Bi1 S2 Sb3 Se4 [Pm] by rVV10 → ΔHf -0.31 eV per atom
(110)-oriented Rh5 Si1 Zn4 surface [P4/mmm], 4.2 Å thick film by r2SCAN+SOC → E_vac − EF 4.81 eV
(100)-oriented Be1 Hg1 S2 surface [Pmn2₁], 3.7 Å thick film by PET-OMat-S (machine-learned potential) → specific surface energy 0.16 J/m2
Cd3 Mg3 Se4 Te2 [P3m1], bismuth at the selenium position (Bi_{Se}) (site 1 of 4), on 1 of 16 sublattice sites by DFT-PBEsol (remark: doubtful: the moment doesn't fit the electron count, so bands are partly filled on this k-mesh) → cell spin magnetic moment 0.556 μB, largest atomic spin magnetic moment 0.141 μB
Zn2NBr [Pna21], (100) surface, 12.4 Å film by DFT-HSE06 → ionization potential (IP) 6.32 eV
(112̄0)-oriented Al2 Mg1 Pt4 Y1 surface [R3̄m], 10.7 Å thick film by DFT-HSE06 (remark: doubtful: it includes the strain energy of another functional's geometry) → specific surface energy 1.46 J/m2
Al1 Co1 Ga1 In1 Ir2 Ti3 [Pm] by DFT (LDA) (remark: doubtful: it includes the strain energy of another functional's geometry) → Ti₃Ir₂CoGa₂Al–Ti₃Ir₂CoIn₂Al mixing energy (Amm2 endmembers as reference) -0.337 meV atom⁻¹
Be1 Te2 Zn1 [Pmc2₁] by PBEsol+D3(BJ) → electron effective mass 0.31 m0
diamond-cubic Ge [Fd-3m], Zn substituting for Ge, 1 in 54 by DFT (LDA) (remark: doubtful: it includes the strain energy of another functional's geometry) → energy of substitution 0.97 eV
As1 O1 Y1 Zn1 [R3̄m] by DFT-HSE06 → cell volume per atom 17.5 Å³/atom
Cd5 Hg1 Se1 Te5 [P3m1], gallium at the mercury position (Ga_{Hg}), on 1 of 4 sublattice sites by DFT-r2SCAN (remark: doubtful: the moment doesn't fit the electron count, so bands are partly filled on this k-mesh) → calculated maximum bandgap in the neighbourhood of the Fermi energy 0.448 eV, calculated occupied-unoccupied gap 0.000 eV
Rh3 Ti1 [P6₃/mmc] by DFT-r2SCAN → average DOS within approximately ±0.4 eV of the Fermi level 0.811 states/eV per atom